First-principles data

Q: What does HSE06-D3(BJ)//r2SCAN+rVV10 give for the reaction Ga(CH3COO)* + Cl* + CH3COOH(g) → Ga(CH3COO)2* + HCl(g) at a top Ga atom (originally bonded to 3 N and 2 Cl) on GaN (0001) slab carrying 0.75 Cl per top Ga (surface unit cell of 1.05 nm²) (remark: not checked against measurements; a state may be metastable; the polar slab has an unscreened field)?
A: The ΔE_uptake of the ligand is 3.29 eV.

Task: estimate the DFT-r2SCAN result for a Ga atom (bonded to 4 O; 2.55 Å from the defect) at interstitial H (charge -1; as H on metal; nearest metals Zn at 1.7 Å, Ga at 1.9 Å, Zn at 2.4 Å, Ga at 2.5 Å and In at 3.4 Å) in non-crystalline In–Ga–Zn oxide with [In]:[Ga]:[Zn] = 1:2:1 (remark: such values missed their lab check; a learned potential made the glass; usually not the lowest form at this charge).
Answer: C_Q(⁷¹Ga) 17.1 MHz and EFG asymmetry parameter η 0.84

Task: estimate the DFT-r2SCAN result for an O atom (bonded to 1 Ga and 3 Zn; 3.61 Å from the defect) at interstitial H (charge -1; as a hydroxyl; nearest metals Zn at 2.4 Å, Ga at 2.6 Å, Zn at 2.6 Å, Ga at 2.6 Å and Zn at 3.0 Å) in Ga-Zn-O in the amorphous phase (Ga:Zn at. ratio 1:2) (remark: not checked against measurements; a learned potential made the glass; metals trap two of the electrons, and in HSE06 such forms are almost never as stable as charge +1; without the cell's charged background, about 0.2 eV higher per unit of positive charge; with the core hole its sign may differ).
Answer: initial-state contribution to the O 1s binding energy shift from the average over O atoms in the defect-free film 0.30 eV and O 1s BE shift (initial state only, same atom, defective minus pristine) -0.24 eV

Task: estimate the DFT (LDA) result for zinc blende Al0.67Sc0.33N with Zn on 2.08% of the cation sites and Hf on 2.08% of the cation sites (stress-free, one quasi-random Al30Sc16HfZnN48 cell) (remark: not checked against measurements).
Answer: energy relative to the wurtzite phase 113.2 meV per formula unit

Task: estimate the DFT-r2SCAN result for a Ga atom (bonded to 5 O; 3.03 Å from the defect) at interstitial H (charge -1; as H on metal; nearest metals Ga at 1.5 Å, Zn at 2.0 Å, Ga at 3.0 Å, Ga at 3.3 Å and Ga at 3.3 Å) in Ga-Zn-O in the amorphous phase (Ga:Zn at. ratio 5:1) (remark: not checked against measurements; a learned potential made the glass; usually not the lowest form at this charge; includes a lasting rearrangement of the glass; without the cell's charged background, about 0.2 eV higher per unit of positive charge; with the core hole its sign may differ).
Answer: initial-state contribution to the Ga 1s binding energy shift from the average over Ga atoms in the defect-free film -0.49 eV and Ga 1s BE shift (initial state only, same atom, defective minus pristine) -0.19 eV

Task: estimate the DFT (LDA) result for polar orthorhombic (Pca21) HfO2 with Mg on 3.12% of the cation sites and compensating vacancies on 1.56% of the O sites ((001) film at +2% biaxial strain, one quasi-random Hf31MgO63 cell, lowest unconstrained path found for polarization reversal in 32 formula units) (remark: not checked against measurements; the path passes a structure below both polar states; its saddle is one of uniform reversal).
Answer: energy barrier for polarization reversal 23.7 meV per formula unit

Q: What does ωB97M-V/SMD//B3LYP-D4 give for the first transition state in the aqueous cleavage of the W-N bond of WO2(OH)-NHWO2OH (a cluster model of the oxidised surface of a nitride of W) by H2O2 (keeping its O-O bond) (3 further explicit waters, etchant at 1 mol/L, a path on which the metal first binds the new group; at this point: W-O forms)?
A: The Wiberg bond order (WBO) of the tungsten–nitrogen bond to the leaving group is 0.43, the IAO net charge q(W) of the central atom is 2.07 e, the intrinsic atomic orbital (IAO) charge of the departing nitrogen is -0.93 e and the Wiberg index for the partially formed W-O bond is 0.05.

Q: What does RPBE//r2SCAN+rVV10 give for the ligand transfer F* + SiCl4 → Cl* + SiFCl3, which hands Cl to a top In atom (originally bonded to 6 F; already with 2 Cl in place of as many F) on InF3(01-12) surface (surface unit cell of 1.17 nm²) (remark: not checked against measurements)?
A: The pre-reaction adsorption energy, negative for a bound state is 0.65 eV.

Task: estimate the optB88-vdW//rev-vdW-DF2 result for the reaction CH3CH2OH* → CH3CH2O* + H* on Ir(111) precovered with 2.9 CH2CHCH2 per nm² (1.03 nm² cell) (remark: not checked against measurements; the layer rearranges into a higher form than its reference, and a lower one may exist).
Answer: energy of reaction with all species adsorbed separately 0.07 eV

Q: What does HISS give for interstitial H near the interface of orthorhombic Hf0.5Zr0.5O2(100) on amorphous Al2O3 (6.4 Å into the orthorhombic Hf0.5Zr0.5O2 from interface 1, bonded to 1 O at charge +1, bonded to 1 Hf + 2 Zr at charge -1) (remark: one site in one model; the same calculation in HSE06 missed its lab check)?
A: The E(+1/-1) − E_v, orthorhombic Hf0.5Zr0.5O2 is 4.54 eV.

Q: What does DFT-PBEsol give for Mg/Ti co-substituted GaN in the layered hexagonal phase, kept flat, with cation-site fractions of 8.33% and 8.33%, respectively (in-plane cell vectors of the wurtzite phase's (0001) plane scaled by -2% biaxial strain, one special quasi-random Ga40Mg4Ti4N48 cell) (remark: not checked against measurements)?
A: The unit-cell dimension a is 3.145 Å and the lattice constant c is 5.157 Å.

Task: estimate the G0W0@ωB97X-D3(BJ)//ωB97X-D3(BJ) result for gaseous [InI3]2 (name: indium triiodide dimer) (remark: not checked against measurements).
Answer: negative of the energy of occupied level 8 relative to vacuum, counted from the highest, degenerate levels grouped 11.9 eV, negative of the energy of occupied level 9 relative to vacuum, counted from the highest, degenerate levels grouped 14.4 eV, negative of the energy of occupied level 10 relative to vacuum, counted from the highest, degenerate levels grouped 20.9 eV, negative of the energy of occupied level 11 relative to vacuum, counted from the highest, degenerate levels grouped 21.0 eV, negative of the energy of occupied level 12 relative to vacuum, counted from the highest, degenerate levels grouped 21.6 eV and negative of the energy of occupied level 13 relative to vacuum, counted from the highest, degenerate levels grouped 22.4 eV

Q: What does r2SCAN+rVV10 give for the band of the Si-O stretch of OH bonded to Si (mixed with the motion of the slab's own bonds; the lower in wavenumber of 2 such; 4 modes per cell) at the reacting site before the step O-H* + SiMe3(NMe2) → O-SiMe2(NMe2)* + CH4 on OH-terminated amorphous SiO2 (4.1 OH nm⁻²) (1.5 nm² supercell) (remark: one small patch, and a learned potential made the glass)?
A: The average length of the stretching bonds is 1.621 Å, the bond-parallel Cartesian force constant k_∥ between the two bonded atoms is 27.8 eV/Å² and the band composition (share of the assigned motion) is 73 %.

Task: estimate the r2SCAN ΔSCF result for a metal with a share of the trapped electrons at an O vacancy (charge 0) in non-crystalline In–Ga–Zn oxide with [In]:[Ga]:[Zn] = 3:2:1 (remark: not checked against measurements; a learned potential made the glass; some sites may ionize in a larger cell; some sites aren't minima in HSE06; some sites include a lasting rearrangement of the glass).
Answer: avg. ΔBE(In 3d) (9 sites bonded to 5 O, vs. mean In BE of the defect-free film) -0.38 eV

Q: What does BEEF-vdW on rev-vdW-DF2 geometries give for an ordered monolayer of the alkene C20H40 (Ge-H* + R-CH=CH2 → Ge-CH2CH2R*, R = octadecyl) on H/Ge(111) (1 ML, on-top sites) (areal density 3.61 nm⁻², 1-molecule supercell) (remark: not checked against measurements)?
A: The reaction energy per molecule relative to the uncoated surface and gas-phase molecules (negative = favorable) is -2.24 eV.

Q: What does r2SCAN+rVV10//rev-vdW-DF2 give for the reaction Ti(CH3)Cl3* → Ti(CH2)Cl3* + H* on Al-terminated γ-TiAl(110) precovered with 6.6 C2H5 per nm² (1.37 nm² surface supercell) (remark: the same calculation in rev-vdW-DF2 missed its lab check on clean surfaces' barriers; the surface itself rearranges; an adsorbed state may be short-lived; the layer rearranges into a higher form than its reference, and a lower one may exist; may include a further rebuilding of the surface; the slab's lower magnetic state isn't used)?
A: The forward barrier E_a,fwd, referenced to the adsorbed reactant is 2.85 eV.

Task: estimate the BEEF-vdW on rev-vdW-DF2 geometries result for an ordered monolayer of the carboxylic acid C13H10O2 (R-COOH → RCOO* + ½ H2, R = biphenyl-4-yl) on bare (110)-oriented tantalum surface (areal density 4.35 nm⁻², 2-molecule supercell) (remark: this kind of calculation missed its lab check; such changes were mostly too negative; a carboxylate has bent over, and binds through its carbon too).
Answer: ΔΦ -1.12 eV

Task: estimate the PBEsol on rescaled r2SCAN geometries result for an extra O atom in amorphous Cu50Zr50 (in one cell, at the highest saddle of the easiest endless path, with nearby atoms Zr 2.04, Zr 2.05, Zr 2.06, Cu 2.07 Å away, without zero-point energy) (remark: not checked against measurements; for H in metallic glasses such barriers are mostly above the measured ones; a learned potential made the glass).
Answer: permeability activation energy E_Φ per atom referenced to ³O2(g) -3.67 eV and E_a,diff 2.04 eV

Q: What does r2SCAN+rVV10 give for a C atom (bonded to H, N and C; one of 2 alike) of intact adsorbed pyridine on bare (110) face of InP (at a coverage of 0.68/nm²)?
A: The carbon–hydrogen bond length is 1.08 Å, the carbon–nitrogen bond length is 1.34 Å, the C–C bond length is 1.38 Å and the height above the topmost non-hydrogen atom of the adsorbate-free surface is 2.0 Å.

Task: estimate the ωB97X-D3(BJ) result for the protonolysis reaction MoO2(NH2)Br(g) + NH3(g) → MoO2(NH2)2(g) + HBr(g).
Answer: length of the reacting Mo–Br bond in the first reactant 2.41 Å, Mayer bond order (MBO) of the reactive Mo–Br bond in the first reactant 0.97, Hirshfeld partial charge on the Mo atom of the first reactant 0.88 e, H–N bond length (reacting bond, second reactant) 1.01 Å and H–N Mayer bond order in the second reactant (reacting bond) 1.00

Task: estimate the DFT-PBEsol result for the band of the antisymmetric As-H stretch of AsH2 bonded to Si (one mode per cell) at the reacting site after the step AsH3(g) → AsH2* + H* (at an adatom and the nearest rest atom (bare Si and bare Si)) on clean Si(111)(2×2) with adatoms (1.5 nm² supercell) (remark: not checked against measurements; the product may have lower forms; rough, from few k-points).
Answer: infrared intensity per cell, sum of the two in-plane polarizations 42 km/mol

Q: What does DFT-r2SCAN give for La at the Σ9 (221)[1-10] symmetric tilt grain boundary in bcc Mo (one solute atom per 0.89 nm²) (remark: only its sign was checked against measurements)?
A: The effect of solute on work of separation, per solute atom, Rice-Wang (positive = cohesion-enhancing, negative = embrittling), ground-state solute site on either fracture surface is -2.21 eV and the segregation-induced change in ideal work of fracture per unit area, solute at its most stable site on either fracture surface is -0.40 J m-2.

Q: What does r2SCAN+rVV10 give for an N atom (bonded to H and 2 C, and to Zr of the surface) of intact adsorbed HNMe2 on hydroxylated (-111) surface of monoclinic ZrO2 with 4.5 bridging OH groups per nm² (at a coverage of 0.75/nm²)?
A: The nitrogen–hydrogen bond length is 1.02 Å, the nitrogen–carbon bond length is 1.47 Å, the bond length between adsorbate N and surface Zr is 2.46 Å and the height above the topmost non-hydrogen atom of the adsorbate-free surface is 0.9 Å.

Task: estimate the r2SCAN on HSE06 geometries result for the N_O-Y_Hf associate in hafnon (HfSiO4) (charge 0, spin 1, about Cs symmetry, nucleus: Si with 3 O at 1.58 to 1.60 Å and 1 N at 1.77 Å, 1.77 Å from the atom with the most spin) (remark: the isotropic part lacks core polarization).
Answer: isotropic part of the ²⁹Si hyperfine tensor 27.6 MHz and anisotropic ²⁹Si hyperfine constant b (A∥ = a + 2b) -0.12 MHz